Q: What does HSE06 hybrid DFT give for a Si dangling bond (backed by two O and one Si) with Al in place of the Si near the interface of SiO2 on Si0.75Ge0.25(110) strained to Si (1.4 angstroms inside the SiO<sub>2</sub> (amorphous) from interface 1) (remark: one site in one model; shallow levels aren't counted)?
A: The stable charge across the gap of Si0.75Ge0.25 is 0.00 e.